Simulation summary

At the G0W0@ωB97X-D3(BJ)//ωB97X-D3(BJ) level, gaseous GeOCl2 (name: dichlorooxogermanium) shows a binding energy of occupied level 1, counted from the highest, with levels of like energy grouped of 11.2 eV, a binding energy of occupied level 2, counted from the highest, with levels of like energy grouped of 11.5 eV, a binding energy of occupied level 3, counted from the highest, with levels of like energy grouped of 12.8 eV, a binding energy of occupied level 4, counted from the highest, with levels of like energy grouped of 12.9 eV, a binding energy of occupied level 5, counted from the highest, with levels of like energy grouped of 13.2 eV and a binding energy of occupied level 6, counted from the highest, with levels of like energy grouped of 14.0 eV. At the G0W0@ωB97X-D3(BJ)//ωB97X-D3(BJ) level, gaseous Cu(NH2)2 (name: diamidocopper) (remark: not checked against measurements) shows a binding energy of occupied level 1, counted from the highest, with levels of like energy grouped of 8.4 eV, a binding energy of occupied level 2, counted from the highest, with levels of like energy grouped of 8.8 eV, a binding energy of occupied level 3, counted from the highest, with levels of like energy grouped of 9.7 eV, a binding energy of occupied level 4, counted from the highest, with levels of like energy grouped of 9.9 eV, a binding energy of occupied level 5, counted from the highest, with levels of like energy grouped of 10.1 eV and a binding energy of occupied level 6, counted from the highest, with levels of like energy grouped of 10.2 eV. According to G0W0@ωB97X-D3(BJ)//ωB97X-D3(BJ), gaseous Ge(SiMe3)Cl3 (name: trichloro(trimethylsilyl)germane) has a binding energy of occupied level 1, counted from the highest, with levels of like energy grouped of 10.2 eV, a binding energy of occupied level 2, counted from the highest, with levels of like energy grouped of 11.5 eV, a binding energy of occupied level 3, counted from the highest, with levels of like energy grouped of 11.8 eV, a binding energy of occupied level 4, counted from the highest, with levels of like energy grouped of 12.1 eV, a binding energy of occupied level 5, counted from the highest, with levels of like energy grouped of 12.8 eV and a binding energy of occupied level 6, counted from the highest, with levels of like energy grouped of 13.7 eV. According to G0W0@ωB97X-D3(BJ)//ωB97X-D3(BJ), gaseous FeCl(CO)4 (name: tetracarbonylchloroiron) (remark: not checked against measurements) has a binding energy of occupied level 1, counted from the highest, with levels of like energy grouped of 8.4 eV, a binding energy of occupied level 2, counted from the highest, with levels of like energy grouped of 8.9 eV, a binding energy of occupied level 3, counted from the highest, with levels of like energy grouped of 9.3 eV, a binding energy of occupied level 4, counted from the highest, with levels of like energy grouped of 9.3 eV, a binding energy of occupied level 5, counted from the highest, with levels of like energy grouped of 9.4 eV and a binding energy of occupied level 6, counted from the highest, with levels of like energy grouped of 9.7 eV. At the G0W0@ωB97X-D3(BJ)//ωB97X-D3(BJ) level, gaseous ZnMe2(NHMe2) (name: (dimethylamine)dimethylzinc) shows a binding energy of occupied level 1, counted from the highest, with levels of like energy grouped of 8.7 eV.